{"formula": "short-circuited Pt(001)/PbTiO3(001)/Pt(001) capacitor with a tetragonal P4mm film", "case": "25 cation planes thick, ending in TiO2, fcc Pt strained to fit the film, abrupt single-domain model, planes counted from the interface that the polarization points away from", "xc": "r2SCAN+rVV10", "remark": "not checked against measurements", "mean net Bader charge on the cations of cation layer 19 [e]": 2.29, "mean net Bader charge on the cations of cation layer 20 [e]": 1.43, "mean net Bader charge on the cations of cation layer 21 [e]": 2.29, "mean net Bader charge on the cations of cation layer 22 [e]": 1.43, "mean net Bader charge on the cations of cation layer 23 [e]": 2.29, "mean net Bader charge on the cations of cation layer 24 [e]": 1.43}